Computed values

LiScAuAl in F-43m, (110) surface, 4.5 Å film by WC → E<sub>vac</sub> − E<sub>VBM</sub> 3.5 eV
HfTiSe4 in Imma, (110) surface, 10.3 Å film by r2SCAN meta-GGA → E<sub>vac</sub> − E<sub>VBM</sub> 5.8 eV
CaTiF<sub>6</sub>, thin (001)-oriented layer, thickness ≈ 8 Å, Br substituted for the outermost F by HSE12s → E<sub>vac</sub> − E<sub>VBM</sub> 8.6 eV
FrK<sub>2</sub>H<sub>3</sub>(11-20) surface in No. 164, t<sub>film</sub> = 6.2 Å by mTASK → E<sub>vac</sub> − E<sub>VBM</sub> 3.5 eV
Ag2AuGaF6 in C2/m, (010) surface, 12.8 Å film by DFT (PBEsol) → E<sub>vac</sub> − E<sub>VBM</sub> 6.4 eV
YScInN<sub>3</sub>(100) surface in No. 129, t<sub>film</sub> = 8.3 Å by r2SCAN meta-GGA → E<sub>vac</sub> − E<sub>VBM</sub> 3.7 eV
ScCuSSe(100) surface in No. 12, t<sub>film</sub> = 18.6 Å by DFT-LDA → E<sub>vac</sub> − E<sub>VBM</sub> 4.9 eV
La2FeAlO6 in I4/m, (100) surface, 8.1 Å film by HISS (remark: not the ground state) → E<sub>vac</sub> − E<sub>VBM</sub> 7.1 eV
Sn<sub>4</sub>PtS<sub>3</sub>Se<sub>7</sub> in No. 8, two-dimensional crystal, thickness of 2 layers by r2SCAN meta-GGA (remark: doubtful) → E<sub>vac</sub> − E<sub>VBM</sub> 6.3 eV
KCrS2 in P-3m1, (11-20) surface, 5.4 Å film by HSEsol → E<sub>vac</sub> − E<sub>VBM</sub> 4.2 eV
CsHO(110) surface in No. 62, t<sub>film</sub> = 9.2 Å by WC → E<sub>vac</sub> − E<sub>VBM</sub> 3.6 eV
ZrNH(110) surface in No. 216, t<sub>film</sub> = 3.5 Å by HSE06 hybrid DFT → E<sub>vac</sub> − E<sub>VBM</sub> 5.5 eV